r2SCAN gives Be on Al's site next to Zr on Al's site in wurtzite AlN (P63mc) (in its lowest form at each charge) (remark: not checked against measurements) a relaxation volume (charge -1, Fermi level at the valence band top) of 5.5 Å³, a relaxation volume (charge -1, Fermi level at the conduction band bottom) of -1.3 Å³, a slope of the formation energy with tensile biaxial strain in the (001) plane (charge -1, Fermi level at the valence band top) of -301 meV/%, a slope of the formation energy with tensile strain under uniaxial stress along [100] (charge -1, Fermi level at the valence band top, minimum over orientations) of -121 meV/% and a slope of the formation energy with tensile strain under uniaxial stress along [100] (charge -1, Fermi level at the valence band top, maximum over orientations) of -81 meV/%.
HSE06 gives O on C's site near the interface of SiO2 on the polar faces of 4H-SiC (3.6 Å into the 4H-SiC from interface 2, the C face, (000-1), of 4H-SiC against SiO2, at a site bonded to 4 Si) (remark: one site in one model; a metastable level; this method missed its lab check; includes rebonding) a vertical level above valence band of 4H-SiC (charge +1 to 0) of 2.84 eV, a relaxation energy after the vertical transition (charge +1 to 0) of 1.48 eV, a vertical level above valence band of 4H-SiC (charge 0 to +1) of 0.72 eV, a relaxation energy after the vertical transition (charge 0 to +1) of 0.63 eV and a mass-weighted displacement ΔQ between the charge states (+1/0) of 6.9 amu^½ Å.
r2SCAN predicts that the P-vacancy pair (PC–VC) in 4H-SiC (P6_3mc) (kk configuration on C sites, total magnetic moment 0 μ_B for q = +3 and 1 μ_B for q = +2) (remark: the pair isn't bound at some charges; such values missed their lab check) has a relaxation energy (charge +3, from the geometry of charge +2) of 0.51 eV, a Huang Rhys factor (charge +3, from the geometry of charge +2) of 12, an effective phonon energy (charge +3, along the +3/+2 configuration coordinate) of 38 meV, a relaxation energy (charge +2, from the geometry of charge +3) of 0.53 eV, a Huang Rhys factor (charge +2, from the geometry of charge +3) of 12 and an effective phonon energy (charge +2, along the +3/+2 configuration coordinate) of 39 meV.
r2SCAN on HSE06 geometries predicts that Be on C's site next to Sn on C's site in C (Fd-3m) (charge -1, spin 1/2, about C3v symmetry) has a net spin on all the Be atoms of 0.21 electrons, a net spin on all the C atoms of 0.60 electrons and a net spin on all the Sn atoms of 0.19 electrons.